* [Fe(C6H19N4)(OH)(H2O)2]³⁺ complex in water, distorted octahedral, sextet, ligand bound by 3 amine N, protonated at amine N; ligand, in any protonation state: triethylenetetramine: B3LYP-D4/C-PCM with no outer waters r_min(Fe–N_amine) 2.170 Å, longest ligand Fe–N(amino) bond distance 2.213 Å, length of the Fe–O(H) bond 1.870 Å, shortest bond distance between iron and an aqua ligand 2.121 Å, longest Fe–OH2 bond length 2.128 Å
* [Fe(C2H8N2)2(H2O)2]²⁺ in aqueous solution, octahedral, quintet, ligand bound by 4 amine N; ligand, in any protonation state: ethylenediamine: B3LYP-D4/C-PCM with no outer waters r_min(Fe–N_amine) 2.189 Å, longest ligand Fe–N(amino) bond distance 2.229 Å, shortest bond distance between iron and an aqua ligand 2.210 Å, longest Fe–OH2 bond length 2.221 Å